Computed values

r2SCAN meta-GGA gives Y₂Ir₂Ag in Immm a bare intraband plasma frequency ħω_p of 4.11 eV, a minimum unscreened plasma energy over polarizations of 3.73 eV, a ħω of the lowest plasmon of 12.79 eV, a plasmonic quality factor −ε1/ε2 at 633 nm of 0.00, a fraction of incident sunlight absorbed by an opaque specimen of 47 % and a visible transmittance T_vis at a film thickness of 10 nm of 30 %.

r2SCAN meta-GGA gives ScHf₄S₈ in R3̄m a mean Sc Bader volume of 10.5 Å³, a mean Hf Bader volume of 12.5 Å³ and a mean S Bader volume of 26.3 Å³.